Computed values

Q: What does r²SCAN give for the (0001) surface of MgZr2 in R-3m (remark: on the Zr side of (0001), next to Zr)?
A: The DFT-r2SCAN energy of side-by-side H2 dissociation products is -2.19 eV.

Q: What does r²SCAN give for the (0001) surface of Co4Al5Si in P3m1 (remark: on the first side of (0001), nearest to Al and Co)?
A: The DFT-r2SCAN energy of side-by-side H2 dissociation products is -0.74 eV.

Task: estimate the r²SCAN result for the (211) surface of Zr4Os2C in #227 (remark: on the first side of (211), next to Os and Zr).
Answer: DFT-r2SCAN energy of side-by-side H2 dissociation products -2.21 eV

Task: estimate the r²SCAN result for the (0001) surface of AlB2-type ZrB2 (remark: on the Zr side of (0001), next to Zr).
Answer: DFT-r2SCAN energy of side-by-side H2 dissociation products -2.44 eV

Q: What does r²SCAN give for the (01-12) surface of Mg3TeO6 in #148 (remark: on (01−12), next to Mg and O)?
A: The DFT-r2SCAN energy of side-by-side H2 dissociation products is -0.66 eV.

Q: What does r²SCAN give for the (010) surface of CuIrO4 in Cmmm (remark: on (010), next to Cu and O)?
A: The DFT-r2SCAN energy of side-by-side H2 dissociation products is -0.69 eV.

Q: What does r²SCAN give for the (31-2) surface of Hf3Zr2N4 in #12 (remark: on (31−2), next to Hf and Zr)?
A: The DFT-r2SCAN energy of side-by-side H2 dissociation products is -1.16 eV.